Computed values

DD-RSH-CAM gives Se vacancy in AgAlSiSe4 in I-4 a transition level above valence band (+2/0) of 0.89 eV, a transition level below conduction band (+2/0) of 2.56 eV, a transition level above valence band (0/-1) of 2.11 eV, a transition level below conduction band (0/-1) of 1.34 eV, a transition level above valence band (-1/-2) of 2.78 eV and a transition level below conduction band (-1/-2) of 0.67 eV.

DFT (r2SCAN) gives the (100) surface of Ba4Sn3O10 in I4/mmm (ending in Ba4Sn3O10 over Ba4Sn3O10) a surface energy of 1.11 J/m².

hybrid DFT (HSE06) gives the (101) surface plane of PrPS4 in I41/acd, No. 142 (terminated by 3 S over 2 S, from the bulk band edges) (remark: 4f levels left out) an ionization energy of 6.57 eV.

r²SCAN+rVV10 with HSE06 band edges predicts that interstitial Ba (Ba(i)) in BaPtCl6 in C2/c, No. 15 (remark: further charges may be stable) has a transition level above valence band (+2/+1) of 1.49 eV and a transition level below conduction band (+2/+1) of 1.61 eV.

DFT (r2SCAN) gives an isolated W solute atom in D019 Mn3Ga in P63/mmc, No. 194 (remark: it replaces Mn; with a chemical potential of -0.08 eV for the replaced atom) a heat of solution from its element of 0.59 eV.

DFT (r2SCAN) gives the (100) surface plane of Fe3S in I-4, No. 82 (terminated by Fe over S, Fe, Fe and Fe) a tensile surface stress averaged over directions of 0.5 N/m.

r²SCAN on a learned potential's paths predicts that Si migration by the vacancy mechanism in Ti2GeSi3 in C2221 (path: the easiest that leads in all three directions) has a migration barrier in all three directions of 0.78 eV.

DFT (r2SCAN) gives the (001) surface of ZrSnTe in P4/nmm (ending in Te over Zr) a tensile surface stress averaged over directions of 2.6 N/m.